* AcPtSn in I41md, (110) surface: r2SCAN+rVV10 electron work function 3.7 eV
* CsAu2Sn2 in P-3m1, (0001) surface: r²SCAN electron work function 1.1 eV
* cubic diplatinum silicide (Pt2Si) in Fm-3m, (110) facet: GGA-PBE electron work function 5.2 eV [measured: Pt2Si (I4/mmm): work function = 5.6 eV (approximate mid-value of reported values)]
* tetragonal Th-Ga compound Th3Ga4 (111) surface in P-4m2: GGA-PBE electron work function 3.7 eV
* tetragonal strontium palladium phosphide (SrPd2P2) in I4/mmm, (103) facet: GGA-PBE electron work function 3.8 eV
* CsCl-type LaAg in Pm-3m, (211) surface: r²SCAN electron work function 2.8 eV
* tetragonal lanthanum magnesium germanide (LaMg2Ge2) in P4/mmm, (110) facet: r²SCAN electron work function 3.7 eV
* rhombohedral Cs3B2C6 (0001) surface in R-3m, terminated at a different atomic plane: r2SCAN+rVV10 electron work function 1.8 eV
* 4H-Ag in P63/mmc, (10-11) surface: r²SCAN electron work function 4.3 eV [measured: Ag (fcc, Fm-3m): work function = 4.31 eV (thermionic)]
* rhombohedral rubidium copper silicide (RbCu2Si) in R-3m, (0001) facet: r2SCAN+rVV10 electron work function 1.8 eV
* alpha-pentatantalum trisilicide (112) surface in I4/mcm: r²SCAN electron work function 3.9 eV
* tetragonal Ir-Ga compound Ir3Ga (101) surface in I4/mmm: r²SCAN electron work function 5.0 eV
* Ra3SbO in Pm-3m, (110) surface: r2SCAN+rVV10 electron work function 2.7 eV
* cubic Ni-Pt-Be compound NiPtBe2 (100) surface in Fm-3m, spin polarization neglected: GGA-PBE electron work function 4.5 eV
* orthorhombic cesium strontium germanide (CsSr4Ge5) in Cmcm, (010) facet: GGA-PBE electron work function 1.3 eV
* TiRe in Pm-3m, (210) surface: GGA-PBE electron work function 4.1 eV
* tetragonal Hf-Rh-Hg compound Hf3Rh4Hg2 (001) surface in I4/mmm: r2SCAN+rVV10 electron work function 3.7 eV
* tetragonal lead monobromide (PbBr) in I4/mmm, (107) facet: r2SCAN+rVV10 electron work function 4.0 eV
* Ca3Cu2Si2 in P-3m1, (0001) surface: r²SCAN electron work function 3.0 eV
* CaAl2Si2 in P-3m1, (01-11) surface: r²SCAN electron work function 3.7 eV
* orthorhombic titanium rhodium arsenide (TiRhAs) in Pnma, (110) facet: r2SCAN+rVV10 electron work function 4.3 eV
* cubic lanthanum germanide (La3Ge) in Pm-3m, (111) facet: GGA-PBE electron work function 2.9 eV
* RhSn in Pm-3m, (110) surface: r2SCAN+rVV10 electron work function 4.6 eV
* ThOs in Pm-3m, (110) surface: GGA-PBE electron work function 3.3 eV
* orthorhombic scandium monogermanide (ScGe) in Cmcm, (001) facet: r²SCAN electron work function 3.7 eV
* tetragonal Ca-Al compound CaAl4 (112) surface in I4/mmm: GGA-PBE electron work function 3.9 eV
* CrB-type vanadium monoboride (010) surface in Cmcm: r2SCAN+rVV10 electron work function 4.0 eV
* orthorhombic Ca-Pt-Zn compound CaPtZn (112) surface in Pnma: r²SCAN electron work function 3.5 eV
* orthorhombic Zr-Ir-Zn compound Zr2Ir2Zn (001) surface in Immm: r²SCAN electron work function 3.2 eV
* rhombohedral radium nickel boride (RaNi12B6) in R-3m, (01-12) facet, spin polarization neglected: r²SCAN electron work function 4.2 eV
* WAl12 in Im-3, (310) surface: r²SCAN electron work function 4.2 eV
* C11b molybdenum digermanide (101) surface: GGA-PBE electron work function 4.8 eV